## bare TiN (100) substrate, O atom (bonded to C and Hf, and to Ti of the surface; one of 4 alike) of intact adsorbed Hf(OMe)4, 0.86 nm⁻² coverage
r2SCAN+rVV10 results
r(O-C): 1.41 angstrom
r(O-Hf): 2.06 angstrom
adsorbate–surface O–Ti bond length: 2.21 angstrom
vertical position with respect to the top non-H surface atom prior to adsorption: 2.1 angstrom

## amorphous InGaZnO4 with 6.9 OH per nm², O atom (in C6H15O3Si; bonded to C and Si) of the adsorbed product of the step O-H* + Si(OEt)4 → O-Si(OEt)3* + EtOH, coverage 0.86 per nm²
r2SCAN+rVV10 results
remark: one small patch, and a learned potential made the glass; the surface is metastable, as it has a lower form; the product may have lower forms
r(O-C): 1.44 angstrom
r(O-Si): 1.62 angstrom
vertical position with respect to the top non-H surface atom prior to adsorption: 1.8 angstrom

## OH-terminated α-cristobalite SiO2(101) bearing 4.9 single Si–OH groups per square nanometer, O atom (in C4H10AlO4; bonded to C and Al; accepting an H bond from O) of the adsorbed product of the step O-AlMe(OiPr)* + O3 → O-AlMe(OCMe2-OOOH)* (earlier: AlMe2(OiPr) monomer binds at O-H and loses Me as CH4), 0.61 nm⁻² coverage
r2SCAN+rVV10 results
remark: the product may have lower forms
r(O-C): 1.40 angstrom
r(O-Al): 1.76 angstrom
H···A hydrogen-bond length (accepted from O): 1.64 angstrom
vertical position with respect to the top non-H surface atom prior to adsorption: 1.2 angstrom

## hydroxyl-covered monoclinic HfO2(-111) with OH densities of 2.3 nm⁻² (terminal) and 2.3 nm⁻² (bridging), O atom (in C8H13HfO; bonded to C and Hf, and to Hf of the surface) of the adsorbed product of the step O-H* + Hf(MeCp)2Me(OMe) → O-Hf(MeCp)Me(OMe)* + MeCpH, 0.76 nm⁻² coverage
r2SCAN+rVV10 results
remark: the product may have lower forms
r(O-C): 1.43 angstrom
r(O-Hf): 2.10 angstrom
adsorbate–surface O–Hf bond length: 2.17 angstrom
vertical position with respect to the top non-H surface atom prior to adsorption: 0.5 angstrom

## bare, distorted (100) surface of cubic TaN, O atom (bonded to C, and to Ta of the surface; accepting an H bond from O) of intact adsorbed hexafluoroacetylacetone (enol), 0.65 nm⁻² coverage
r2SCAN+rVV10 results
remark: the thin slab distorts; the surface is metastable, as it has a lower form
r(O-C): 1.33 angstrom
adsorbate–surface O–Ta bond length: 2.10 angstrom
H···A hydrogen-bond length (accepted from O): 1.97 angstrom
vertical position with respect to the top non-H surface atom prior to adsorption: 1.4 angstrom

## bare RuAl(110), O atom (bonded to C, and to Al and Ru of the surface) of intact adsorbed EtCOOH, coverage 1.00 per nm²
r2SCAN+rVV10 results
r(O-C): 1.36 angstrom
adsorbate–surface O–Al bond length: 1.93 angstrom
adsorbate–surface O–Ru bond length: 2.22 angstrom
vertical position with respect to the top non-H surface atom prior to adsorption: 1.6 angstrom

## clean W(110), O atom (bonded to C; one of 3 alike) of intact adsorbed Mo(CO)6, 0.88 nm⁻² coverage
r2SCAN+rVV10 results
remark: at best metastable, as a reacted form is lower
r(O-C): 1.14 angstrom
vertical position with respect to the top non-H surface atom prior to adsorption: 4.4 angstrom

## 4H-carborundum, F-O pair (F_i–O_i), 4H, q = +1, Cs symmetry
r2SCAN results
bond length r(O–C) in the defect centre: 1.391 angstrom
bond length r(F–C) in the defect centre: 1.449 angstrom
net integrated spin magnetization: 0 μB

## (111) face of silicon in which each topmost atom carries one CH3, O atom (in CO2; bonded to C) of reacted CO2 (turned into C2H3O2 (with CH3 from the slab, on Si)), 0.87 nm⁻² coverage
r2SCAN+rVV10 results
remark: other products may be lower
r(O-C): 1.21 angstrom
vertical position with respect to the top non-H surface atom prior to adsorption: 0.8 angstrom

## bare Ir(111), O atom (bonded to C; one of 4 alike) of intact adsorbed W(CO)6, coverage 0.98 per nm²
r2SCAN+rVV10 results
remark: at best metastable, as a reacted form is lower
r(O-C): 1.14 angstrom
vertical position with respect to the top non-H surface atom prior to adsorption: 3.4 angstrom

## Ru(0001) slab with H adatoms in threefold fcc sites at full monolayer coverage, O atom (in C9H24NO3Si, which has no bond to the surface; bonded to C and Si; one of 3 alike) of reacted (3-aminopropyl)triethoxysilane (turned into C9H24NO3Si (with H from the slab, with no bond to the surface)), 0.63 nm⁻² coverage
r2SCAN+rVV10 results
remark: other products may be lower
r(O-C): 1.43 angstrom
r(O-Si): 1.63 angstrom
vertical position with respect to the top non-H surface atom prior to adsorption: 6.4 angstrom

## Mo(110) with one threefold-site O atom per two top-layer Mo atoms (2×1 periodicity), O atom (in C5O5W; bonded to C, and to Mo of the surface) of reacted W(CO)6 (split into C5O5W (on Mo and O) and CO (on Mo)), 0.89 nm⁻² coverage
r2SCAN+rVV10 results
remark: other products may be lower
r(O-C): 1.17 angstrom
adsorbate–surface O–Mo bond length: 2.56 angstrom
vertical position with respect to the top non-H surface atom prior to adsorption: 1.3 angstrom

## bare AlN (10-10) substrate, O atom (in C2H5O; bonded to C, and to Al of the surface) of reacted EtOH (split into C2H5O (on Al) and H (on N)), 1.08 nm⁻² coverage
r2SCAN+rVV10 results
remark: other products may be lower
r(O-C): 1.40 angstrom
adsorbate–surface O–Al bond length: 1.72 angstrom
vertical position with respect to the top non-H surface atom prior to adsorption: 1.8 angstrom

## clean Co(0001), O atom (in C8H10O2Ru; bonded to C, and to Co of the surface; one of 2 alike) of the adsorbed product of the step Ru(dmbd)(CO)3 → Ru(dmbd)(CO)2* + CO* (dmbd = 2,3-dimethylbutadiene), 1.19 nm⁻² coverage
r2SCAN+rVV10 results
remark: the product may have lower forms
r(O-C): 1.23 angstrom
adsorbate–surface O–Co bond length: 2.12 angstrom
vertical position with respect to the top non-H surface atom prior to adsorption: 2.1 angstrom

## clean β-Ga2O3(010) surface, O atom (in C5HF6O2; bonded to C; accepting an H bond from O) of reacted hexafluoroacetylacetone (enol) (split into C5HF6O2 (on Ga and O) and H (on O)), 0.73 nm⁻² coverage
r2SCAN+rVV10 results
remark: the surface is metastable, as it has a lower form; other products may be lower
r(O-C): 1.22 angstrom
H···A hydrogen-bond length (accepted from O): 1.69 angstrom
vertical position with respect to the top non-H surface atom prior to adsorption: 2.3 angstrom

## bare MgO (100) substrate, O atom (bonded to C, and to Mg of the surface) of intact adsorbed acetic acid, 0.71 nm⁻² coverage
r2SCAN+rVV10 results
remark: at best metastable, as a reacted form is lower
r(O-C): 1.21 angstrom
adsorbate–surface O–Mg bond length: 2.17 angstrom
vertical position with respect to the top non-H surface atom prior to adsorption: 2.3 angstrom

## amorphous Al2O3 with 7.2 OH groups/nm², O atom (in CO2; bonded to C, and to Al of the surface) of reacted CO2 (turned into CHO3 (with OH from the slab, on Al)), 0.90 nm⁻² coverage
r2SCAN+rVV10 results
remark: one small patch, and a learned potential made the glass; the surface is metastable, as it has a lower form; other products may be lower
r(O-C): 1.28 angstrom
adsorbate–surface O–Al bond length: 1.89 angstrom
vertical position with respect to the top non-H surface atom prior to adsorption: -0.5 angstrom

## bare NiSi(010), in the setting Pnma, whose b is the shortest axis, O atom (bonded to C, and to Si of the surface) of intact adsorbed acetone, coverage 0.89 per nm²
r2SCAN+rVV10 results
remark: the thin slab distorts; the surface is metastable, as it has a lower form
r(O-C): 1.45 angstrom
adsorbate–surface O–Si bond length: 1.66 angstrom
vertical position with respect to the top non-H surface atom prior to adsorption: 1.5 angstrom

## clean Cu(111), O atom (bonded to C and Si) of intact adsorbed Si(nPr)(OMe)3, 0.67 nm⁻² coverage
r2SCAN+rVV10 results
r(O-C): 1.43 angstrom
r(O-Si): 1.62 angstrom
vertical position with respect to the top non-H surface atom prior to adsorption: 4.4 angstrom

## Si0.5Ge0.5(100)(2×1) surface with one hydrogen atom bonded to each end of every dimer, O atom (in C3H7O; bonded to C, and to Si of the surface) of reacted acetone (turned into C3H7O (with H from the slab, on Si)), 0.82 nm⁻² coverage
r2SCAN+rVV10 results
remark: one random arrangement of the alloy; other products may be lower
r(O-C): 1.45 angstrom
adsorbate–surface O–Si bond length: 1.65 angstrom
vertical position with respect to the top non-H surface atom prior to adsorption: 1.6 angstrom

## gaseous trimethoxo(pentamethylcyclopentadienyl)titanium (Ti(C5Me5)(OMe)3), O atom (bonded to C and Ti; one of 3 alike), isolated molecule
r2SCAN+rVV10 results
r(O-C): 1.40 angstrom
r(O-Ti): 1.83 angstrom